Simulation summary

Calculations on ordered Ba₀.₂₅Sr₀.₂₅Ca₀.₅S [Cmmm] with vdW-DF2 yield an average volume per atom of 28 A^3/atom.

With SevenNet-0 (machine-learned potential), we obtain for RuAl3 [Pm-3n] an average volume per atom of 15 A^3/atom.

With PET-MAD-S 1.6 (machine-learned potential), we obtain for ordered Ba₀.₅Sr₀.₅PtGe₃ [Amm2] (-1.5% axial strain in the [001] direction) an average volume per atom of 21 A^3/atom.

With SevenNet-l3i5 (machine-learned potential), we obtain for Ti₄ZrN₄ [I4/m] an average volume per atom of 11 A^3/atom.

Calculations on NbWIr₂ [Pmmm] with SevenNet-0 (machine-learned potential) yield an average volume per atom of 16 A^3/atom.

Calculations on Al₃P₂As [I4̄m2] with PBEsol yield an average volume per atom of 21 A^3/atom.

Calculations on gamma-NaAlO₂ with r2SCAN+D3(BJ)-ATM yield an average volume per atom of 12 A^3/atom.

Calculations on cubic BaOsO₃ (at p = 16 GPa) with PBEsol yield an average volume per atom of 12 A^3/atom.